First-principles data

At the r²SCAN level, a substitutional Sc impurity at the Zn site (Sc_Zn) in SeZn (charge +1, atom: Zn with 4 Se at 2.43 to 2.50 Å, 4.1 Å from the defect) shows a Bader charge of Zn (ground state) of 0.80 e and a change in the Bader charge of Zn (from the perfect crystal) of 0.00 e.
According to r2SCAN on r2SCAN+rVV10 geometries, a surface Zn atom (bonded to 3 O, and to F of the adsorbate; level with the adsorbate-free surface's top heavy atom; Zn-O 1.93 to 2.08 Å, Zn-adsorbate F 1.94 Å) beside reacted HF (split into F (on Zn) and H (on O)) on wurtzite (B4) ZnO with a bare (10-10) surface (coverage 0.75 per nm²) (remark: other products may be lower) has a Bader charge of Zn (ground state) of 1.33 e and a Bader charge of Zn (with the core hole, counting its charge) of 1.92 e.
According to r²SCAN, Zn diffusing by the vacancy mechanism in CHf [Fm-3m, #225] (on Hf's site, paired with a vacancy of Hf) has a Bader charge of Zn (in the lowest state) of 0.67 e, a magnetic moment of Zn (in the lowest state) of 0 μB, a relaxation volume (in the lowest state) of -5.0 Å³ and a shortest Zn-C distance (in the lowest state) of 2.19 Å.
At the r²SCAN level, the C–Zn complex (C_O–Zn_Al) in α-Al2O3 (charge +1, atom: Zn with 5 O at 1.86 to 2.32 Å and 1 C at 2.01 Å, part of the defect) shows a Bader charge of Zn (ground state) of 1.26 e.